Crystal & Space group & Functional & Remark & Result \\
\hline
SrGeS$_{2}$ & Pmc2$_{1}$ & r²SCAN shifted to the HSE06 gap & - & real part of the refractive index for E ∥ a at 589 nm 3.71; refractive index n$_{b}$ at 589 nm 2.71; real part of the refractive index for E ∥ c at 589 nm 2.77 \\
Sc2FePdC & P4/mmm & DFT (r2SCAN) & metallic, and in good metals electrons carry most of the heat & bulk/shear modulus ratio 1.97; P-wave velocity V$_{P}$ 6.07 km s⁻¹; transverse sound velocity 3.34 km s⁻¹; Debye velocity 3.73 km s⁻¹; Debye characteristic temperature 448 K; minimum lattice thermal conductivity κ$_{min}$ 1.2 W m⁻¹ K⁻¹ \\